gaseous Zr(NEtMe)3⁺, singlet, rearranged, cation of: tris(ethylmethylamido)zirconium | ωB97X-D3(BJ) | minimum interatomic separation between Zr and N 1.989 Å
gaseous Zr(NHMe)4⁺, doublet, cation of: tetrakis(methylamido)zirconium | ωB97X-D3(BJ) | shortest Zr–N bond length (central atom to ligand) 1.999 Å | max. central atom-ligand distance d(Zr-N) 2.274 Å | smallest angle subtended at zirconium by two bonded nitrogen atoms 98 deg | max. bond angle N-Zr-N 117 deg
gaseous Zr(NMe2)3(hfac), hfac: hexafluoroacetylacetonato | PBE0-D3(BJ) | shortest Zr-N bond length (center to ligand) 2.020 Å | maximum centre–ligand Zr–N bond distance 2.045 Å | shortest Zr-O bond length (center to ligand) 2.225 Å | maximum centre–ligand Zr–O bond distance 2.280 Å | IAO atomic charge at the Zr centre 1.43 e | QTAIM charge on the central Zr 2.45 e
gaseous Zr(NEt2)2⁺, doublet, rearranged, cation of: bis(diethylamido)zirconium | ωB97X-D3(BJ) | minimum interatomic separation between Zr and N 1.973 Å
gaseous Zr(NH2)(NMe2)⁺, doublet, cation of: amido(dimethylamido)zirconium | ωB97X-D3(BJ) | shortest Zr–N bond length (central atom to ligand) 1.934 Å | max. central atom-ligand distance d(Zr-N) 1.973 Å | N–Zr–N angle 109 deg
gaseous Zr(NHMe)4, name: tetrakis(methylamido)zirconium | ωB97X-D3(BJ) | shortest Zr–N bond length (central atom to ligand) 2.039 Å | max. central atom-ligand distance d(Zr-N) 2.052 Å | smallest angle subtended at zirconium by two bonded nitrogen atoms 107 deg | max. bond angle N-Zr-N 111 deg
gaseous Zr(NMe2)3(NiPr2) | PBE0-D3(BJ) | shortest Zr-N bond length (center to ligand) 2.047 Å | maximum centre–ligand Zr–N bond distance 2.054 Å | IAO atomic charge at the Zr centre 1.36 e | QTAIM charge on the central Zr 2.38 e
gaseous Zr(NMe2)4(OH2) | PBE0-D3(BJ) | shortest Zr-N bond length (center to ligand) 2.058 Å | maximum centre–ligand Zr–N bond distance 2.101 Å | Zr-O bond distance, center to ligand 2.587 Å | IAO atomic charge at the Zr centre 1.42 e | QTAIM charge on the central Zr 2.43 e
gaseous Zr(NiPr2)4 | PBE0-D3(BJ) | shortest Zr-N bond length (center to ligand) 2.074 Å | maximum centre–ligand Zr–N bond distance 2.088 Å | IAO atomic charge at the Zr centre 1.36 e | QTAIM charge on the central Zr 2.40 e